First-principles data

When GdKTe₄ (100) in P4/nbm (film thickness 6.7 Å) is calculated with hybrid DFT (HSE06), the E_vac − E_CBM is 3.8 eV.

When SnAuMg₂ (110) in P4/mmm (film thickness 9.2 Å) is calculated with DFT-PBEsol (remark: doubtful), the electronic density of states near the Fermi level (within about 0.2 eV) is 0.402 states/eV per atom.